First-principles data

| Compound | Space group | Case | Functional | Remark | Heat of formation [eV/atom] |
|---|---|---|---|---|---|
| C5MoSi2Ta2 | P3m1 | P3m1 order with 0% unlike pairs | DFT (PBEsol) | - | 0.07 |
| MgMo5Te8 (magnesium molybdenum telluride) | F-43m | - | vdW-DF3-opt1 | - | 0.15 |
| C3SiSn4 | P-6m2 | - | rev-vdW-DF2 | - | 1.39 |
| Cs2RbCd12As9 (cesium rubidium cadmium arsenide) | Cmmm | - | PET-MAD-S 1.6 (machine-learned potential) | - | -0.36 |
| CH3Cl | P21/c | - | PET-OMat-S+D3(BJ) (machine-learned potential) | - | -0.37 |
| intermetallic Ca2CuGa3Al4 | P-4m2 | - | HSE06 hybrid DFT | - | -0.34 |
| TiNiGe4 (titanium nickel germanide) | F222 | - | DFT-LDA | doubtful: it includes the strain energy of another functional's geometry | -0.14 |
| intermetallic NiSnPd3Al | P-6m2 | - | HSE06 hybrid DFT | doubtful: it includes the strain energy of another functional's geometry | -0.64 |
| intermetallic V2NbCo3 | P4/mmm | - | RPA@PBEsol | doubtful: it includes the strain energy of another functional's geometry | -0.07 |
| Sc2ZrPd | P4/mmm | - | RPA@r²SCAN | - | -0.43 |
| Hf3Se2Te4 | P-3m1 | - | rVV10 | - | -0.92 |
| In2S4Te | C2/m | - | PET-OMat-S+D3(BJ) (machine-learned potential) | - | -0.44 |